Simulation summary

Task: estimate the r²SCAN result for IrNi3Si4 (space group Pm) (-0.75% biaxial strain in the (010) plane).
Answer: longest Si–X distance (X = first-shell neighbor) 2.690 Å and strain component in the direction normal to (010) 1.007 %

Task: estimate the GGA-PBEsol result for NbSi3C2Ge2 (space group P3m1) (at 2 GPa) (remark: doubtful: the result may have an error that comes from the set-up or the analysis).
Answer: longest Si–X distance (X = first-shell neighbor) 2.603 Å

Q: What does r²SCAN give for Si4CSn3 (space group Pm) (P = 0.5 GPa)?
A: The longest Si–X distance (X = first-shell neighbor) is 2.590 Å and the dilatation ΔV/V is -0.622 %.

Q: What does GGA-PBE give for ordered Si0.5Ge0.5C7 (space group Imm2) (under biaxial strain of -0.75% in the (100) plane)?
A: The longest Si–X distance (X = first-shell neighbor) is 1.786 Å and the strain component in the direction normal to (100) is 0.208 %.

Task: estimate the GGA-PBE result for SnSiO4 (space group C2) (+3% biaxial strain in the (100) plane).
Answer: longest Si–X distance (X = first-shell neighbor) 1.642 Å and strain component in the direction normal to (100) -0.414 %

Q: What does GGA-PBEsol give for ordered Si0.5Sn0.5 (space group Cm) (under biaxial strain of +1% in the (001) plane)?
A: The longest Si–X distance (X = first-shell neighbor) is 3.333 Å and the strain component in the direction normal to (001) is -1.440 %.

Task: estimate the GGA-PBEsol result for ordered Ge0.9375Si0.0625 (space group Pm) (-1.5% strain applied along the [010] axis).
Answer: longest Si–X distance (X = first-shell neighbor) 2.430 Å and strain averaged over the two transverse directions 0.326 %

Q: What does GGA-PBE give for MnP-type nickel monosilicide (space group Pnma) (under biaxial strain of +2% in the (001) plane)?
A: The longest Si–X distance (X = first-shell neighbor) is 2.733 Å and the strain component in the direction normal to (001) is -2.097 %.

Q: What does GGA-PBEsol give for GeSi2N4 (space group Pm) (under biaxial strain of +0.5% in the (100) plane)?
A: The longest Si–X distance (X = first-shell neighbor) is 1.775 Å and the strain component in the direction normal to (100) is -0.401 %.

Task: estimate the GGA-PBE result for orthorhombic platinum silicide (under biaxial strain of +2% in the (001) plane).
Answer: longest Si–X distance (X = first-shell neighbor) 2.940 Å and strain component in the direction normal to (001) -1.777 %

Q: What does GGA-PBE give for SnGeSi4N8 (space group Pm) (+1.5% biaxial strain in the (001) plane)?
A: The longest Si–X distance (X = first-shell neighbor) is 1.838 Å and the strain component in the direction normal to (001) is -1.204 %.

Task: estimate the r²SCAN result for YbSi (space group Cmcm) (+1.6% strain applied along the [100] axis).
Answer: longest Si–X distance (X = first-shell neighbor) 2.422 Å and strain averaged over the two transverse directions -0.388 %

Q: What does r²SCAN give for ordered Ge0.375Si0.625 (space group Cm) (under biaxial strain of +1.5% in the (100) plane)?
A: The longest Si–X distance (X = first-shell neighbor) is 2.479 Å and the strain component in the direction normal to (100) is -0.791 %.

Q: What does GGA-PBE give for RuNiGeSi (space group Pm) (under biaxial strain of -1% in the (001) plane)?
A: The longest Si–X distance (X = first-shell neighbor) is 2.699 Å and the strain component in the direction normal to (001) is 0.877 %.

Task: estimate the r²SCAN result for ordered Si2.5Ge0.5C2 (space group Imm2).
Answer: longest Si–X distance (X = first-shell neighbor) 1.949 Å

Task: estimate the GGA-PBEsol result for GeSiN2O (space group P21) (under biaxial strain of +0.75% in the (010) plane).
Answer: longest Si–X distance (X = first-shell neighbor) 1.741 Å and strain component in the direction normal to (010) -0.150 %

Q: What does GGA-PBEsol give for ordered Ge0.5Si0.5O2 (space group Cmmm) (under biaxial strain of -1% in the (100) plane)?
A: The longest Si–X distance (X = first-shell neighbor) is 1.803 Å and the strain component in the direction normal to (100) is 0.373 %.

Q: What does r²SCAN give for CuGaSiO4 (space group Cc) (under biaxial strain of -1% in the (001) plane)?
A: The longest Si–X distance (X = first-shell neighbor) is 1.687 Å and the strain component in the direction normal to (001) is 0.672 %.

Task: estimate the GGA-PBEsol result for SnSi3CGe3 (space group Cm) (under biaxial strain of -1.5% in the (010) plane).
Answer: longest Si–X distance (X = first-shell neighbor) 2.549 Å and strain component in the direction normal to (010) 1.342 %

Task: estimate the GGA-PBEsol result for CoNi3Si8 (space group Cmmm).
Answer: longest Si–X distance (X = first-shell neighbor) 2.692 Å

Task: estimate the GGA-PBEsol result for ordered CoGe0.5Si0.5 (space group P21) (under biaxial strain of +3% in the (001) plane).
Answer: longest Si–X distance (X = first-shell neighbor) 2.838 Å and strain component in the direction normal to (001) -2.324 %

Task: estimate the GGA-PBEsol result for ordered Sn0.5Si0.5Ge4C (space group Cm) (under biaxial strain of -0.8% in the (010) plane).
Answer: longest Si–X distance (X = first-shell neighbor) 1.883 Å and strain component in the direction normal to (010) 0.469 %

Q: What does GGA-PBEsol give for CoPd3Si4 (space group Pm) (under biaxial strain of +1.2% in the (001) plane)?
A: The longest Si–X distance (X = first-shell neighbor) is 2.901 Å and the strain component in the direction normal to (001) is -1.197 %.

Task: estimate the GGA-PBEsol result for Ni2GeSi (space group P21) (+2% biaxial strain in the (001) plane).
Answer: longest Si–X distance (X = first-shell neighbor) 2.901 Å and strain component in the direction normal to (001) -2.706 %